DFT results

Crystal	System	Method	Remark	¹⁷O quadrupole coupling C_Q (eQV_zz/h) [MHz]
a-InGaZnO₄ (cooling rate 270 K/ps)	O atom (bonded to 1 Ga and 3 Zn; 3.84 Å from the defect) at interstitial H (charge -1; as H on metal; nearest metals In at 1.8 Å, Zn at 2.0 Å, Zn at 2.5 Å, Ga at 3.2 Å and Zn at 3.2 Å)	LAK on r2SCAN geometries	such values missed their lab check; a learned potential made the glass; usually not the lowest form at this charge; includes a lasting rearrangement of the glass	2.25